Calculated properties

- W$_{50}$Mo$_{31}$Si$_{19}$ metallic glass: r2SCAN meta-GGA (remark: a learned potential made the glass; this method failed its lab check) total thermal conductivity (600 K) 10.2 W/(m K)